Calculated properties

compound & theory & remark & out-of-plane migration barrier through the layer, starting at the deepest site [eV] \\
\hline
one Ru atom on defect-free freestanding single-layer 1H-TaS$_2$ & r2SCAN+rVV10 on rev-vdW-DF2 geometries & not checked against measurements; noisy, as this method makes the sheet falsely magnetic & 3.15 \\
isolated Zn atom on defective free-standing ML 1T-SnS$_2$ (one V_S, upper S sublayer) & RPBE on r2SCAN+rVV10 geometries & not checked against measurements; may not be converged; a lower state that displaces an atom of the sheet isn't counted & 1.75 \\
single Pd atom on freestanding monolayer 1H-MoTe$_2$ with a V_Mo defect & rev-vdW-DF2 on r2SCAN+rVV10 geometries & not checked against measurements; leaving the opening costs more & 2.51 \\
one Re atom on free-standing pristine monolayer InSe & RPBE on r2SCAN+rVV10 geometries & not checked against measurements; may not be converged & 2.85 \\
one Hf atom on defect-free freestanding single-layer 1H-WSe$_2$ & r2SCAN+rVV10 & not checked against measurements; the highest hop lies on one face, not in the crossing; assumes that the spin changes freely; a lower state that displaces an atom of the sheet isn't counted & 1.46 \\
isolated Ga atom on unsupported graphene with a carbon divacancy & r2SCAN+rVV10 & not checked against measurements; leaving the opening costs more & 3.00 \\
one Mo atom on free-standing pristine monolayer 1H-MoS2, at 4% biaxial tension & RPBE on r2SCAN+rVV10 geometries & not checked against measurements; may not be converged; assumes that the spin changes freely & 1.71 \\
one Ru atom on free-standing monolayer 1H-MoTe2 with O in place of one Te of the upper face & HSE06+rVV10 on r2SCAN+rVV10 geometries & not checked against measurements; assumes that the spin changes freely & 2.02 \\
one Ti atom on free-standing pristine monolayer 1H-MoS2, at 6% biaxial tension & RPBE on r2SCAN+rVV10 geometries & not checked against measurements; may not be converged; the highest hop lies on one face, not in the crossing & 1.50 \\
one Re atom on defect-free freestanding single-layer 1H-WS$_2$ & HSE06+rVV10 on r2SCAN+rVV10 geometries & not checked against measurements; assumes that the spin changes freely; a lower state that displaces an atom of the sheet isn't counted & 2.07 \\
one W atom on suspended single-layer 1H-WS$_2$ with one O substituting for S on the upper side & rev-vdW-DF2 on r2SCAN+rVV10 geometries & not checked against measurements; assumes that the spin changes freely; a lower state that displaces an atom of the sheet isn't counted & 3.81 \\
one Y atom on a perfect, vacancy-free 1T-SnS$_2$ ML sheet (freestanding) & r2SCAN+rVV10 & not checked against measurements; a lower path may be missing & 4.06 \\
one Sr atom on free-standing pristine monolayer 1T-SnS2 & HSE06+rVV10 on r2SCAN+rVV10 geometries & not checked against measurements & 2.92 \\
single Sb atom on freestanding monolayer 1H-MoSe$_2$ with a V_Mo defect & HSE06+rVV10 on r2SCAN+rVV10 geometries & not checked against measurements; the top is a crossing of two electronic states; assumes that the spin changes freely; leaving the opening costs more & 2.81 \\
one Pt atom on free-standing monolayer 1H-MoTe2 with two Te vacancies, one in each face and as close as they can be & r2SCAN+rVV10 & not checked against measurements; leaving the opening costs more & 1.01 \\
single Re adatom on free-standing monolayer h-BN containing a B monovacancy with its 3 edge atoms substituted by O & HSE06+rVV10 on r2SCAN+rVV10 geometries & not checked against measurements; the top is a crossing of two electronic states; assumes that the spin changes freely & 1.96 \\
single Mo atom on freestanding pristine monolayer InSe & HSE06+rVV10 on r2SCAN+rVV10 geometries & not checked against measurements; the top is a crossing of two electronic states; the highest hop lies on one face, not in the crossing; assumes that the spin changes freely & 1.84 \\
one Nb atom on free-standing pristine monolayer 1T-TiS2 & r2SCAN+rVV10 & not checked against measurements; a lower state that displaces an atom of the sheet isn't counted & 1.75 \\
Ta single atom + V_Se(top) in free-standing InSe monolayer & HSE06+rVV10 on r2SCAN+rVV10 geometries & not checked against measurements; may not be converged; a lower state that displaces an atom of the sheet isn't counted & 1.03 \\
one Ca atom on free-standing monolayer 1H-TaS2 with one Ta vacancy & RPBE on rev-vdW-DF2 geometries & not checked against measurements; leaving the opening costs more & 0.88 \\
one Zr atom on free-standing graphene with a divacancy whose 4 rim atoms are replaced by N and O in turn & r2SCAN+rVV10 & not checked against measurements; assumes that the spin changes freely; leaving the opening costs more & 2.98 \\
Co single atom + V_Se(top) in free-standing GaSe monolayer & r2SCAN+rVV10 & not checked against measurements; leaving the opening costs more & 2.76 \\
W single atom + V_Se(top) in free-standing GaSe monolayer & RPBE on r2SCAN+rVV10 geometries & not checked against measurements; assumes that the spin changes freely; leaving the opening costs more & 4.91 \\
one Rh atom on a perfect, vacancy-free 1T-PtSe$_2$ ML sheet (freestanding) & rev-vdW-DF2 on r2SCAN+rVV10 geometries & not checked against measurements; may not be converged & 1.44 \\
one Ir atom on free-standing graphene with a divacancy whose 4 rim atoms are each terminated by one H & rev-vdW-DF2 on r2SCAN+rVV10 geometries & not checked against measurements; leaving the opening costs more; a lower state that displaces an atom of the sheet isn't counted & 1.74 \\
isolated Rh atom on free-standing monolayer 1H-MoS$_2$ containing a tilt grain boundary of misorientation angle 21.8° made of 5- and 7-membered rings with S-S homoelemental bonds & r2SCAN+rVV10 & not checked against measurements; assumes that the spin changes freely; leaving the opening costs more & 1.86 \\
Ir adatom on freestanding pristine 1H-WSe$_2$ monolayer, biaxially stretched by 4% & rev-vdW-DF2 on r2SCAN+rVV10 geometries & not checked against measurements & 1.59 \\
one Re atom on suspended single-layer 1H-MoS$_2$ with one O substituting for S on the upper side & RPBE on r2SCAN+rVV10 geometries & not checked against measurements & 3.27 \\
Mn single atom + V_Se(top) in free-standing InSe monolayer & HSE06+rVV10 on r2SCAN+rVV10 geometries & not checked against measurements; leaving the opening costs more & 1.51 \\
one Ti atom on free-standing pristine monolayer GaS & rev-vdW-DF2 on r2SCAN+rVV10 geometries & not checked against measurements; the highest hop lies on one face, not in the crossing; a lower state that displaces an atom of the sheet isn't counted & 1.12 \\
lone tungsten atom on a free-standing one-layer 1T-TiS$_2$ membrane with two S vacancies, one in each face and as near each other as possible & rev-vdW-DF2 on r2SCAN+rVV10 geometries & not checked against measurements; the empty opening is metastable; assumes that the spin changes freely; a lower state that displaces an atom of the sheet isn't counted & 1.58 \\
single Rh atom on freestanding pristine monolayer InSe & HSE06+rVV10 on r2SCAN+rVV10 geometries & not checked against measurements & 2.00 \\